DFT results

triclinic MoGe3P5 in P-1, triclinic
functional: r2SCAN
average volume per atom: 18.2 A^3/atom

BaYAuTe2Se in Cmcm
functional: r2SCAN+rVV10
ρ_calc: 7.08 g/cc
energy relative to the most stable decomposition products: 39 meV per atom
crystal binding energy relative to isolated atoms: 4.56 eV atom⁻¹

Lu3InC in Pm-3m
functional: r2SCAN
formation enthalpy: -0.71 eV atom⁻¹

trigonal ReMn3O8 in P-3m1, trigonal
functional: r2SCAN
maximum local magnetic moment: 3.02 μ_B
μ_0M: 0.00 T
energy gain of the FM state over the most stable alternative spin configuration: -58 meV per magnetic atom

trigonal Bi7CoSc in P3, trigonal
functional: r2SCAN+rVV10
net magnetization: 0.20 Bohr magnetons per atom

alpha-BeCl2
functional: HSE06
computed direct band gap: 8.17 eV

GaMoTe2 in C2/m
functional: r2SCAN+rVV10
ρ_calc: 5.45 g/cc
energy relative to the most stable decomposition products: 68 meV per atom
crystal binding energy relative to isolated atoms: 3.79 eV atom⁻¹
N(E_F): 0.29 per eV per atom

monoclinic Ru3O4 in P21/c, monoclinic
functional: r2SCAN
average volume per atom: 10.9 A^3/atom

rhombohedral MoNiO3 in R3c, rhombohedral
functional: r2SCAN+U
average volume per atom: 10.8 A^3/atom

monoclinic MoZrO4 in P21/c, monoclinic
functional: r2SCAN
ρ_calc: 6.07 g/cc
energy relative to the most stable decomposition products: 43 meV per atom
crystal binding energy relative to isolated atoms: 6.66 eV atom⁻¹
N(E_F): 0.11 per eV per atom

monoclinic Bi2ZnZr in C2/m, monoclinic
functional: r2SCAN+rVV10
ρ_calc: 9.97 g/cc
energy relative to the most stable decomposition products: 47 meV per atom
crystal binding energy relative to isolated atoms: 3.45 eV atom⁻¹
N(E_F): 0.29 per eV per atom

orthorhombic MnCrAsF in Pmmn, orthorhombic
functional: r2SCAN+rVV10
formation enthalpy: -1.11 eV atom⁻¹

lautite (CuAsS) in Pnma, orthorhombic, (301) face
functional: r2SCAN
surface energy: 0.44 J/m2

Fe6Ta4O19 in P-31m
functional: HSE06
net magnetization: 0.00 Bohr magnetons per atom

rhombohedral RuFeNi2O6 in R3, rhombohedral
functional: r2SCAN+U
average volume per atom: 10.1 A^3/atom

KTlBr4 in I41/a, (112) surface
functional: r2SCAN+rVV10
surface energy: 0.18 J/m2